We ran r2SCAN on Sc3AsP (Pmmn) and found that its average volume per atom is 20 A^3/atom.

We ran r2SCAN+rVV10 on MgV2O2F8 (C2/m) and found that its valence-band density-of-states effective mass is 18 m₀, its effective density of states for holes at T = 300 K is 1.9e+21 per cm³ and its valence-band separation E_v1 − E_v2 is 0.00 eV.

When Ba5PdI4 (C2/m) is calculated with r2SCAN+rVV10, the net magnetic moment μ is 0.0 μB/atom.

We ran r2SCAN on ZrCuIn (P-62m) and found that its imaginary dielectric function ε_2 (interband only) at 0.5 eV is 56, its imaginary dielectric function ε_2 (interband only) at 0.75 eV is 40, its imaginary dielectric function ε_2 (interband only) at 1 eV is 37, its imaginary dielectric function ε_2 (interband only) at 1.25 eV is 37, its imaginary dielectric function ε_2 (interband only) at 1.5 eV is 26 and its imaginary dielectric function ε_2 (interband only) at 2 eV is 21.

When SrRhGa4 (Pmma) is calculated with r2SCAN, the mean atoms-in-molecules (AIM) charge on Sr is 1.33 e, the mean atoms-in-molecules (AIM) charge on Rh is -1.13 e and the mean atoms-in-molecules (AIM) charge on Ga is -0.05 e.

We ran r2SCAN+rVV10 on BaPdThSe3 (Cmcm) and found that its modulus of the thorium nuclear quadrupole coupling e²Qq/h is 957 MHz and its Th NQR frequency ν_NQR (highest line) is 279 MHz.

We ran r2SCAN+rVV10 shifted to the HSE06 gap on Cs2Ag2NpTe4 (C2/m) and found that its calculated offset of the absorption onset above the band gap is 0.41 eV, its direct absorption edge (α = 10 μm⁻¹) is 1.72 eV, its α_dir(589 nm) is 9.6 per μm and its ideal solar cell efficiency for a 0.5 μm thick absorber with direct absorption only is 17.9 %.

When Cu4S2Cl5 (P-1) is calculated with r2SCAN, the elastic tensor component C44 is 11.7 GPa, the elastic tensor component C55 is 13.1 GPa, the elastic tensor component C66 is 4.1 GPa, the elastic tensor component C14 is 4.2 GPa, the elastic tensor component C15 is 4.6 GPa and the elastic tensor component C16 is 3.3 GPa.

We ran r2SCAN+U+rVV10 shifted to the HSE06 gap on Cd3CoCl8 (R-3m) and found that its ordinary refractive index at 589 nm is 1.89 and its refractive index n_c at 589 nm is 1.83.

When MgV2O2F6 (P1) is calculated with HSE06, the largest sphere-integrated V moment magnitude is 0.76 μB and the largest sphere-integrated O moment magnitude is 0.12 μB.

When Zr2Ir3Al9 (Cmcm) is calculated with r2SCAN (remark: metallic, and in good metals electrons carry most of the heat), the bulk modulus divided by modulus of rigidity is 1.46, the longitudinal wave velocity is 6.37 km s⁻¹, the sound velocity v_T (shear mode) is 3.81 km s⁻¹, the Debye-averaged speed of sound is 4.22 km s⁻¹, the Debye temperature is 501 K and the minimum lattice thermal conductivity is 1.2 W/m-K.

When CsMg3ZnAs3 (Pmm2) is calculated with r2SCAN+rVV10, the EFG V_zz (Cs) is -1.79 ×10²¹ V/m², the Cs-site field-gradient asymmetry parameter is 0.58, the modulus of the cesium nuclear quadrupole coupling e²Qq/h is 0.148 MHz, the Cs NQR frequency ν_NQR (highest line) is 0.031 MHz, the EFG V_zz (Zn) is -7.57 ×10²¹ V/m² and the Zn-site field-gradient asymmetry parameter is 0.22.

When TlGd2CuS4 (Cmcm) is calculated with r2SCAN, the 6s-projected electron count per Tl site in the occupied bands is 1.9, the VBM-referenced center of mass of the occupied Tl 6s partial DOS is -4.50 eV, the 6p-projected electron count per Tl site in the occupied bands is 0.9, the 5d-projected electron count per Gd site in the occupied bands is 1.8, the 4f-projected electron count per Gd site in the occupied bands is 7.1 and the VBM-referenced center of mass of the occupied Gd 4f partial DOS is -5.06 eV.

We ran r2SCAN on ZrVFe4 (F-43m) and found that its density of states at the Fermi energy is 1.04 per eV per atom.

We ran r2SCAN+rVV10 on CsCaHCl2 (P4/mmm) and found that its convex hull distance ΔE_hull is 49 meV per atom, its cohesive energy (E_coh) is 3.57 eV/atom and its density is 3.03 g cm⁻³.

We ran r2SCAN on Ba3Rh2O9 (R-3c) and found that its B_0 is 80 GPa.

We ran r2SCAN+U on KNaUBr6 (P-31c) and found that its VBM-referenced center of mass of the occupied Br 4p partial DOS is -1.70 eV.

When LaNiAu2 (Cmcm) is calculated with r2SCAN, the bare conduction-electron plasma energy E_p is 3.82 eV, the minimum Drude plasma frequency over polarization directions is 2.77 eV, the energy of the lowest plasmon mode is 10.41 eV, the LSPR quality factor −ε′/ε″ (λ = 633 nm) is 0.02, the solar absorptance at zero transmittance is 43 % and the visible light transmittance of a 10 nm film is 28 %.

We ran r2SCAN on ZrNbGa6 (P4/mmm) and found that its mean atoms-in-molecules (AIM) charge on Zr is 1.25 e, its mean atoms-in-molecules (AIM) charge on Nb is 0.71 e and its mean atoms-in-molecules (AIM) charge on Ga is -0.33 e.

When LuPdAs (P-62m) is calculated with r2SCAN, the imaginary dielectric function ε_2 (interband only) at 0.5 eV is 15, the imaginary dielectric function ε_2 (interband only) at 0.75 eV is 8.4, the imaginary dielectric function ε_2 (interband only) at 1 eV is 11, the imaginary dielectric function ε_2 (interband only) at 1.25 eV is 11, the imaginary dielectric function ε_2 (interband only) at 1.5 eV is 12 and the imaginary dielectric function ε_2 (interband only) at 2 eV is 18.

We ran r2SCAN on TiNi2Al3 (P4/mmm) and found that its imaginary dielectric function ε_2 (interband only) at 3 eV is 13 and its imaginary dielectric function ε_2 (interband only) at 5 eV is 9.0.

We ran r2SCAN+rVV10 on Li2ReCl6 (R-3) and found that its separation of the two highest valence bands in the VBM spin channel is 0.09 eV.

We ran r2SCAN on Y6As3TeS2 (C2/m) and found that its EFG V_zz (Te) is 3.63 ×10²¹ V/m², its Te-site field-gradient asymmetry parameter is 0.52, its EFG V_zz (S) is 0.63 ×10²¹ V/m², its S-site field-gradient asymmetry parameter is 0.53, its modulus of the sulfur nuclear quadrupole coupling e²Qq/h is 1.06 MHz and its S NQR frequency ν_NQR (highest line) is 0.557 MHz.

When La3Mg4Al2 (C2/m) is calculated with r2SCAN, the 5d-projected electron count per La site in the occupied bands is 2.6, the E_F-referenced center of mass of the occupied La 5d partial DOS is -1.27 eV, the 4f-projected electron count per La site in the occupied bands is 0.1, the E_F-referenced center of mass of the occupied La 4f partial DOS is -0.83 eV, the 3p-projected electron count per Al site in the occupied bands is 2.8 and the E_F-referenced center of mass of the occupied Al 3p partial DOS is -1.58 eV.

When LaRh2B2N (I4/mmm) is calculated with r2SCAN, the La 5d contribution to N(E_F) in states per eV per La atom is 0.29, the La 4f contribution to N(E_F) in states per eV per La atom is 0.042, the Rh 4d contribution to N(E_F) in states per eV per Rh atom is 0.12, the B 2p contribution to N(E_F) in states per eV per B atom is 0.092 and the N 2p contribution to N(E_F) in states per eV per N atom is 0.054.

When Cs3K2AgSb2 (R-3m) is calculated with r2SCAN+rVV10 shifted to the HSE06 gap, the static refractive index n(0) is 2.54, the electronic dielectric constant is 6.46, the n(589 nm) is 3.31, the long-wavelength Δn is 0.309, the birefringence at 589 nm is 0.759 and the direct absorption edge (α = 1 μm⁻¹) is 2.12 eV.

When LiH4IO6·H2O (P-1) is calculated with r2SCAN, the band gap E_g neglecting spin-orbit coupling (r2SCAN) is 3.41 eV.

We ran r2SCAN+rVV10 on Tl2CeSe3 (C2/m) and found that its Bader volume averaged over Tl sites is 30.8 Å³, its Bader volume averaged over Ce sites is 20.0 Å³ and its Bader volume averaged over Se sites is 33.4 Å³.

We ran r2SCAN on Pd2Au6Al (C2/m) and found that its first-neighbor distance r(Pd–Al) is 2.51 Å, its first-neighbor distance r(Au–Al) is 2.70 Å and its first-neighbor distance r(Pd–Au) is 2.80 Å.

When TlZnGaBr4 (P21/m) is calculated with r2SCAN+rVV10, the calculated VBM–CBM gap is 3.3 eV.

When Ca2NiSbO6 (P21/m) is calculated with r2SCAN+U, the EFG V_zz (Ni) is 3.71 ×10²¹ V/m², the Ni-site field-gradient asymmetry parameter is 0.34, the modulus of the nickel nuclear quadrupole coupling e²Qq/h is 14.5 MHz, the Ni NQR frequency ν_NQR (highest line) is 7.41 MHz, the EFG V_zz (Sb) is 10.5 ×10²¹ V/m² and the Sb-site field-gradient asymmetry parameter is 0.82.

We ran r2SCAN on Rb2Mg3ScF12 (R-3m) and found that its density of states at the Fermi energy is 0.47 per eV per atom.